thermal ALD of Ti5Si3 on Si/Ti-terminated Ti5Si3(0001) from Ti(N(CH3)2)2Cl2, then SiH3Cl, doses: 10 Pa for 2 s then 100 Pa for 10 s, with 5 s purges | a mean-field microkinetic model on rev-vdW-DF2 (worse than guessing on published processes) (remark: this model missed its lab check; growth from the precursor alone may be false; the model has no sink for the precursor's carbon, so any that stays limits growth; no growth of Ti5Si3, with solid SiC favoured; that may be false, as this functional puts deposition too far uphill; not yet steady) | net areal density of Si atoms added per cycle at 300 °C: 0.079 atoms/nm² | net areal density of Ti atoms added per cycle at 300 °C: 0.040 atoms/nm²